With DFT (r2SCAN), we obtain for TiV2Pd (Ama2) a magnetic moment per atom of 0.01 μB/atom.
Calculations on orthorhombic AuIr5Sc6 (Cmmm) with DFT (r2SCAN) yield a magnetic moment per atom of 0.03 μB/atom.
Calculations on hexagonal Yb3CsSe4 (P63/mmc) with r2SCAN+rVV10 yield a magnetic moment per atom of 0.12 μB/atom.
Calculations on tetragonal VZrGe (I4/mmm) with DFT (r2SCAN) yield a magnetic moment per atom of 0.00 μB/atom.
Calculations on monoclinic Pu2ThCs3Te6 (C2/m) with r2SCAN+rVV10 yield a magnetic moment per atom of 0.00 μB/atom.
Calculations on Ni2Pt (C2/m) with DFT (r2SCAN) yield a magnetic moment per atom of 0.69 μB/atom.
Calculations on tetragonal GaCoMo (I4mm) with DFT (r2SCAN) yield a magnetic moment per atom of 0.00 μB/atom.
Calculations on NiWO(PO4)2 (Pnma) with r2SCAN+U yield a magnetic moment per atom of 0.15 μB/atom.
With r2SCAN+rVV10, we obtain for hexagonal VNb3Te8 (P-6m2) a magnetic moment per atom of 0.31 μB/atom.
With r2SCAN+U, we obtain for trigonal PuMn2Ba3O9 (P-3m1) a magnetic moment per atom of 0.67 μB/atom.
Calculations on orthorhombic Au2Pd3Ni (Cmmm) with DFT (r2SCAN) yield a magnetic moment per atom of 0.00 μB/atom.
Calculations on Bi2NiGaO6 (R3) with r2SCAN+U yield a magnetic moment per atom of 0.00 μB/atom.
Calculations on cubic ZnRh2Co (Fm-3m) with DFT (r2SCAN) yield a magnetic moment per atom of 0.96 μB/atom.
Calculations on cubic FeVSb with DFT (r2SCAN) yield a magnetic moment per atom of 0.00 μB/atom.
Calculations on Rb3Eu(PO4)2 (P-3m1) with DFT (r2SCAN) yield a magnetic moment per atom of 0.43 μB/atom.
Calculations on orthorhombic FePuH4 (Cmcm) with DFT (r2SCAN) yield a magnetic moment per atom of 0.00 μB/atom.
With DFT (r2SCAN), we obtain for tetragonal RhTiSr (P4/nmm) a magnetic moment per atom of 0.00 μB/atom.
With DFT (r2SCAN), we obtain for tetragonal In3ZnNi12 (P4/mmm) a magnetic moment per atom of 0.27 μB/atom.
With DFT (r2SCAN), we obtain for rhombohedral Cr6CaS8 (R-3) a magnetic moment per atom of 0.00 μB/atom.
With DFT (r2SCAN), we obtain for tetragonal AuPd2Co (P4/mmm) a magnetic moment per atom of 0.66 μB/atom.
With r2SCAN+U, we obtain for rhombohedral CrIn3F6 (R-3) a magnetic moment per atom of 0.30 μB/atom.
Calculations on tetragonal CuSr2PoO6 (I4/m) with DFT (r2SCAN) yield a magnetic moment per atom of 0.10 μB/atom.
With r2SCAN+U, we obtain for rhombohedral HfNp3Rb2O12 (R-3m) a magnetic moment per atom of 0.00 μB/atom.
Calculations on Ac5Sn2O12 (C2/m) with DFT (r2SCAN) yield a magnetic moment per atom of 0.05 μB/atom.
With r2SCAN+rVV10, we obtain for Fr2OsCl6 (Fm-3m) a magnetic moment per atom of 0.22 μB/atom.
Calculations on orthorhombic FeMnW (Imma) with DFT (r2SCAN) yield a magnetic moment per atom of 0.00 μB/atom.
Calculations on orthorhombic Cu6OF11 (Amm2) with DFT (r2SCAN) yield a magnetic moment per atom of 0.28 μB/atom.
With r2SCAN+U, we obtain for monoclinic MnSrF5 (C2/c) a magnetic moment per atom of 0.00 μB/atom.
Calculations on hexagonal V5P3N (P63/mcm) with DFT (r2SCAN) yield a magnetic moment per atom of 0.00 μB/atom.
Calculations on RbLa2CoO5 (P4/mbm) with r2SCAN+U yield a magnetic moment per atom of 0.22 μB/atom.
Calculations on rhombohedral Pa3Sc3LiS8 (R-3m) with DFT (r2SCAN) yield a magnetic moment per atom of 0.25 μB/atom.
Calculations on cubic ReCeCaH6 (F-43m) with DFT (r2SCAN) yield a magnetic moment per atom of 0.11 μB/atom.